Calculations on Al6InSb7 (R3m, no. 160) with DFT-HSE06 yield a calculated maximum gap around the Fermi energy of 1.484 eV and a calculated gap between the highest occupied and lowest unoccupied levels of 1.484 eV.
Calculations on a (0001) slab of hexagonal LaH3O3 (7.6 Å slab) with DFT-HSE06 yield a film thickness measured between the outermost atomic centers of 7.152 Å and a shortest interatomic contact of 0.957 Å.
Calculations on a Se substitutional on Te (Se(Te)) in Bi2O2Te (I4/mmm, no. 139) (1 in every 5 substituted) with DFT-r2SCAN yield a lattice parameter a of 3.972 Å, a lattice parameter c of 12.70 Å, an average distance from the dopant site to its 22 nearest neighbors of 3.712 Å and a change in cell volume per atom of -1.540 %.
Calculations on a (110) slab of Nb2BaO6 (C2/m, no. 12) (10.8 Å slab) with DFT-r2SCAN yield a specific surface energy of 0.62 J m⁻².
With DFT-r2SCAN, we obtain for PdCs2Te2 (Pbam, no. 55) a cell volume per atom of 38.5 Å³/atom.
With DFT-HSE06, we obtain for a W substitutional on Mo (W(Mo)) (site 2 of 4) in Mo7Ta (R-3m, no. 166) (1 in every 28 substituted) a near-Fermi-level density of states (DOS, window half-width ≈ 0.4 eV) of 0.384 states/eV per atom.
With DFT-PBEsol, we obtain for InAl3Sr4 (Pm, no. 6) a calculated electronic band gap of 0.00 eV.
With PET-OMat-S (machine-learned potential), we obtain for a (100) slab of MoW3 (I4/mmm, no. 139) (8.9 Å slab) a specific surface energy of 3.09 J m⁻².
Calculations on a neutral Sc vacancy (V(Sc)) (next to 6 N) in SnSc3CN (P-3m1, no. 164) (36-atom supercell, referenced to the pure elements) with DFT-HSE06 (remark: doubtful: it includes the strain energy of another functional's geometry) yield a defect formation enthalpy ΔHf of 3.76 eV.
Calculations on an Y substitutional on La (Y(La)) in TiLaPO (P4/nmm, no. 129) (1 in every 8 substituted) with DFT-HSE06 (remark: doubtful: it includes the strain energy of another functional's geometry) yield an energy of substitution of 0.03 eV.
Calculations on the (100) surface of MgAg3ZnGa (P21/m) (14.8 Å film) with DFT-HSE06 (remark: doubtful: it includes the strain energy of another functional's geometry) yield a specific surface energy of 0.94 J m⁻².
With DFT-HSE06, we obtain for Nb2Ag5ZnS8 (C222, no. 21) (well-separated dopants) a calculated maximum gap around the Fermi energy of 1.296 eV, a calculated gap between the highest occupied and lowest unoccupied levels of 0.789 eV, a net spin magnetic moment per cell of 2 μB, a largest on-site spin moment of 0.293 μB and an E_int of the pair (< 0 for attraction) of 0.019 eV.